Calculations on Sc2InGaN4 in R-3m with HSE06 yield a calculated smallest direct gap of 3.518 eV.